DFT results

PBEsol gives BaVNiAs2(100) surface (space group I-4m2) (4.0 Å film) a maximum atom-resolved spin moment of 1.055 μB.
r2SCAN gives Re substituting for Pt in PtCoO2 (space group R-3m) (1 in 7) (remark: doubtful) a maximum atom-resolved spin moment of 1.214 μB.
HSE06+D3(BJ) predicts that Ti3VTe8 (space group R-3m) has a maximum atom-resolved spin moment of 1.922 μB.
DD-r2SCANH predicts that a neutral vacant germanium site (VGe) (site 7 of 10) in Ge5Si2 (space group Cm) (42-atom cell) has a maximum atom-resolved spin moment of 0.184 μB.
HISS predicts that VNbO4 (space group Pmma) has a maximum atom-resolved spin moment of 1.524 μB.
r2SCAN+rVV10 predicts that In substituting for Pb in BaPb2C2O6F2 (space group R-3m) (1 in 8) (remark: doubtful: the result may have an error that comes from the set-up or the analysis) has a maximum atom-resolved spin moment of 0.179 μB.
LDA predicts that a free-standing 2D crystal of CdMn2Br6 (space group C2/m) (2 layers) has a maximum atom-resolved spin moment of 4.329 μB.
r2SCAN gives a phosphorus-on-oxygen substitution (PO) (site 2 of 2) in Sr5CaO6 (space group C2/m) (1 in 24) (remark: doubtful: two programs disagree under PBEsol) a maximum atom-resolved spin moment of 0.573 μB.
MGGAC gives Ag2BaFeV2O8 (space group P-3m1) a maximum atom-resolved spin moment of 3.724 μB.
HSE06 predicts that Mn2Te3 (space group P6_3/mcm) has a maximum atom-resolved spin moment of 4.023 μB.
r2SCAN+D3(BJ) predicts that VO3 (space group C2/m) has a maximum atom-resolved spin moment of 0.824 μB.
PBEsol predicts that a neutral fluorine self-interstitial (F_{i}) in K3NaP2O6F2 (space group P-3m1) (42-atom cell) has a maximum atom-resolved spin moment of 0.084 μB.
WC predicts that Fe substituting for Si in SiO2 (space group I-42d) (25% Fe) (remark: doubtful: the cells may differ in a second way, such as a distortion that only some of them made, so their differences needn't come from the stated change) has a maximum atom-resolved spin moment of 3.132 μB.
PBEsol predicts that the (100) surface of GdZnAsO (space group P4/nmm) (7.9 Å film) has a maximum atom-resolved spin moment of 6.834 μB.
HSE06 predicts that OsAlO4 (space group P2_1/c) has a maximum atom-resolved spin moment of 0.787 μB.
PBEsol gives Mn2Hf3S8 (space group C2/m) a maximum atom-resolved spin moment of 3.990 μB.
r2SCAN predicts that CsGdTe4 (space group P4/nbm) has a maximum atom-resolved spin moment of 6.798 μB.
TASK gives NiWO4(001) surface (space group P2_1/c) (10.0 Å film) a maximum atom-resolved spin moment of 1.692 μB.
r2SCAN+rVV10 predicts that Ag2Cu3F8 (space group C2/m) has a maximum atom-resolved spin moment of 0.780 μB.
HISS predicts that a neutral vacant nitrogen site (VN) (site 1 of 3) in Sr2CaWN4 (space group Pmn2_1) (32-atom cell) (remark: doubtful: the result may have an error that comes from the set-up or the analysis) has a maximum atom-resolved spin moment of 0.033 μB.
r2SCAN predicts that GdAlF6 (space group Fm-3m) has a maximum atom-resolved spin moment of 6.912 μB.
HSE06 predicts that Na3CoO2(100) surface (space group P4_2/mnm) (13.9 Å film) has a maximum atom-resolved spin moment of 1.874 μB.
PBEsol gives a carbon-on-oxygen substitution (CO) (site 3 of 4) in LaTaO4 (space group Cmc2_1) (1 in 16) (remark: doubtful) a maximum atom-resolved spin moment of 1.005 μB.
HSE06 predicts that RbFe2Te3 (space group Cmcm) has a maximum atom-resolved spin moment of 3.231 μB.
HISS predicts that K2Pd2CoS4(110) surface (space group Fmmm) (7.9 Å film) has a maximum atom-resolved spin moment of 2.034 μB.
r2SCAN predicts that NpRh2Ge2(100) surface (space group I4/mmm) (4.0 Å film) (remark: doubtful: the result may have an error that comes from the set-up or the analysis) has a maximum atom-resolved spin moment of 3.656 μB.
PBEsol predicts that a sulfur-on-fluorine substitution (SF) (6-fold site) in Rb3NiF7 (space group P4/mbm) (1 in 28) (remark: doubtful: two programs disagree under PBEsol) has a maximum atom-resolved spin moment of 1.186 μB.
PBEsol gives Fe2Rh3Cu(10-10) surface (space group P-3m1) (3.6 Å film) (remark: doubtful: the cell's symmetry or starting geometry may have kept it from a lower structure) a maximum atom-resolved spin moment of 3.213 μB.
r2SCAN predicts that MgLa2MnO6(11-20) surface (space group R-3) (8.2 Å film) (remark: doubtful: the result may have an error that comes from the set-up or the analysis) has a maximum atom-resolved spin moment of 2.570 μB.
HISS gives a free-standing 2D crystal of MnSbTe (space group P3m1) (1 layer) a maximum atom-resolved spin moment of 4.032 μB.
AM05 predicts that In substituting for Mg (site 1 of 2) in Mg2PbMnO6 (space group R3) (1 in 8) has a maximum atom-resolved spin moment of 2.575 μB.
HSE06 predicts that LiVTiSe4(010) surface (space group Cm) (3.5 Å film) has a maximum atom-resolved spin moment of 1.556 μB.